According to optB88-vdW, monoclinic La<sub>3</sub>Sr<sub>3</sub>P<sub>3</sub>TeSe<sub>2</sub> (space group Cm) (remark: doubtful) has an electron band mass of 0.38 m_0.
At the r²SCAN level, rhombohedral SnGaSbTe<sub>4</sub> (space group R3m) shows a theoretical band gap of 0.00 eV.
According to optB88-vdW, Sr2GeI6 (space group R-3m) (remark: without LO-TO splitting) has a maximum zone-center phonon frequency (no LO-TO splitting) of 178 cm^-1.
According to GGA-PBEsol, In6P3AsSb2 (space group P3m1) has a C44 of 22.16 GPa, a Poisson's ratio (Hill) of 0.302, a Vickers hardness (empirical model) of 3.726 GPa, a longitudinal acoustic velocity (polycrystalline average) of 4.058 km s⁻¹, an aggregate shear-wave velocity V<sub>S</sub> of 2.160 km s⁻¹ and a Debye temperature Θ<sub>D</sub> from the average sound velocity of 234.4 K.
According to HISS+SOC, tetragonal In<sub>2</sub>CuAuSe<sub>4</sub> (space group I-4) has an atomic volume of 25.7 Å3/atom.
At the DFT-LDA level, tetragonal Al<sub>4</sub>GaSb<sub>5</sub> (space group I-4m2) shows an atomic volume of 28.3 Å3/atom.
At the r²SCAN level, trigonal Ge<sub>2</sub>SSe<sub>2</sub>Te (space group P3m1) (on the lattice of Zr2SSe2Te) shows a density of states N(E) averaged over approximately E<sub>F</sub> ± 0.2 eV of 0.323 states/eV per atom.
At the HLE17 level, tetragonal AuCoBa<sub>2</sub>N (space group P4/mmm) shows a density of states N(E) averaged over approximately E<sub>F</sub> ± 0.2 eV of 0.504 states/eV per atom.
According to vdW-DF, tetragonal Au<sub>2</sub>BaBP (space group I4mm) (remark: doubtful: it relaxed to a cell whose proportions differ from the given one's by over 8%) has a formation energy per atom of -0.39 eV per atom.
According to HSE, Lu2OSeF2 (space group R-3m) has a theoretical minimum direct band gap of 3.817 eV.
At the r²SCAN+D4 level, trigonal CuSrLiCl<sub>6</sub> (space group P312) (remark: doubtful) shows a reciprocal of the direction-averaged inverse hole effective mass of 4.761 m_0.
According to HSE, monoclinic BeZn2SeTeS (space group Cm, #8) has a highest zone-center phonon frequency of the computed cell of 537.3 cm^-1 and an enthalpy of mixing ΔH<sub>mix</sub> from the P3m1 end members BeZn<sub>2</sub>SeTe<sub>2</sub> and BeZn<sub>2</sub>SeS<sub>2</sub> of 18.61 meV per atom.